Calculated properties

At the ωB97M-V/SMD//B3LYP-D4 level, intermediate 1 in the scission of the Mo-O bond of MoO3 (cluster model MoO2(OH)-OMoO2OH) by the HF2⁻ anion in an aqueous medium (3 further explicit waters, etchant at 1 mol/L, a path on which the metal first binds the new group; at this point: with the bond whole and a new group other than water on the metal) shows a Wiberg index of the scissile Mo–O bond to the leaving group of 0.76, an IAO-derived charge of the molybdenum center of 1.96 e, an IAO-derived partial atomic charge on the O being displaced of -0.83 e and a Wiberg bond index (WBI) for the new Mo-F bond of 0.54.
At the ωB97M-V/SMD//B3LYP-D4 level, the transition state of the first step in aqueous-phase Mo-O cleavage of the MoO3 model compound MoO2(OH)-OMoO2OH by F⁻ (3 further explicit waters, etchant at 1 mol/L, a path on which the metal first binds the new group; at this point: Mo-F forms and H transfer) shows a Wiberg index of the scissile Mo–O bond to the leaving group of 0.76, an IAO-derived charge of the molybdenum center of 1.93 e, an IAO-derived partial atomic charge on the O being displaced of -0.84 e and a forming-bond Mo–F Wiberg index of 0.12.